Computed values

We ran transition-state theory with Eckart tunneling on PW6B95-D3(BJ)//ωB97X-D3(BJ) on the gas-phase ligand exchange Cu(P(CH3)3)(acac) + SiH2Cl2 → Cu(P(CH3)3)Cl + SiH2ClOC(CH3)(CHC(CH3)(O)) (acac: acetylacetonate) (remark: not checked against measurements; overstated, as the saddle lies below the reactants) and found that its log₁₀[k$_∞$(100 °C)/(cm³ molec⁻¹ s⁻¹)] is -16.7, its log₁₀[k$_∞$(200 °C)/(cm³ molec⁻¹ s⁻¹)] is -16.7, its log₁₀[k$_∞$(300 °C)/(cm³ molec⁻¹ s⁻¹)] is -16.6 and its log₁₀[k$_∞$(400 °C)/(cm³ molec⁻¹ s⁻¹)] is -16.6.
We ran transition-state theory with Eckart tunneling on PBE0-D3(BJ)//ωB97X-D3(BJ) on the gas-phase protolysis Si(CH3)3(N(CH3)2) + PH3 → CH3N(CH3)Si(CH3)2PH2 + CH4 (remark: the same calculation in ωB97M-V missed its lab check on rates) and found that its log₁₀[k$_∞$(100 °C)/(cm³ molec⁻¹ s⁻¹)] is -48.6, its log₁₀[k$_∞$(200 °C)/(cm³ molec⁻¹ s⁻¹)] is -41.4, its log₁₀[k$_∞$(300 °C)/(cm³ molec⁻¹ s⁻¹)] is -36.7 and its log₁₀[k$_∞$(400 °C)/(cm³ molec⁻¹ s⁻¹)] is -33.3.